DFT results

| crystal | case | method | remark | result |
|---|---|---|---|---|
| amorphous HfO2 surface bearing 6.7 OH groups per nm² | reaction C2F3O2* + H2O → CF3COOH + OH* at a full inhibitor layer of CF3COOH (bound by CF3COOH + OH* → C2O2F3* + H2O; 4.2 per nm²), 1.19 nm² cell, gas at 10 Pa | transition-state theory on optB88-vdW//r²SCAN+rVV10 | r2SCAN+rVV10 missed its lab check on layers' densities and losses; a higher saddle may lie on the way; one patch of a glass that a learned potential made | Arrhenius activation energy of the reaction from the adsorbed state (250 °C) 1.53 eV; log10 of the rate constant of the reaction from the adsorbed state in s⁻¹ (250 °C) -2.1; log10 of the reverse rate constant in s⁻¹ (250 °C) 11.6; log10 of the reaction probability per collision (250 °C) -8.4 |
| bare Ru(0001) | reaction [C4H7O]* + HfCp2Me2 → Me* + [C4H7O]Hf(C5H5)2Me* (HfCp2Me2 = bis(cyclopentadienyl)dimethylhafnium) at a full inhibitor layer of butanal (bound by butanal → C4H7O* + ½ H2; 3.8 per nm²), 1.57 nm² cell, gas at 10 Pa | transition-state theory on optB88-vdW//r²SCAN+rVV10 | not checked against measurements; with estimated vibrations | Arrhenius activation energy of the reaction from the adsorbed state (250 °C) 0.70 eV; log10 of the rate constant of the reaction from the adsorbed state in s⁻¹ (250 °C) 3.8; log10 of the reverse rate constant in s⁻¹ (250 °C) 1.7; log10 of the forward rate per site in s⁻¹, ignoring the reverse reaction (250 °C) -2.6 |
| TiN(111) capped with a complete NH layer in place of the next N layer | reaction N-H* + Hf(NEtMe)4 → N-Hf(NEtMe)3* + HNEtMe (Hf(NEtMe)4 = tetrakis(ethylmethylamido)hafnium), 1.47 nm² cell, gas at 10 Pa | transition-state theory on rev-vdW-DF2//r²SCAN+rVV10 | this method missed its lab check on sticking probabilities; from a constrained structure, not a true saddle; with estimated vibrations | Arrhenius activation energy of the reaction from the adsorbed state (250 °C) 1.18 eV; log10 of the rate constant of the reaction from the adsorbed state in s⁻¹ (250 °C) -2.6; log10 of the reaction probability per collision (250 °C) -15.4 |
| methylated amorphous SiO2 with 2.8 Si-CH3/nm² and 1.4 OH/nm² (model of SiOCH) | reaction CCTBA → Co2(CO)5(C6H10)* + CO (CCTBA = dicobalt hexacarbonyl tert-butylacetylene) at a full inhibitor layer of (dimethylamino)trimethylsilane (bound by SiMe3(NMe2) + H* → SiC3H9* + C2H7N; 0.7 per nm²), 1.45 nm² cell, gas at 10 Pa | transition-state theory on rev-vdW-DF2//r²SCAN+rVV10 | not checked against measurements; one patch of a glass that a learned potential made; the slab may have a lower form; with estimated vibrations | Arrhenius activation energy of the reaction from the adsorbed state (250 °C) 2.32 eV; log10 of the rate constant of the reaction from the adsorbed state in s⁻¹ (250 °C) -11.0; log10 of the reaction probability per collision (250 °C) -24.8 |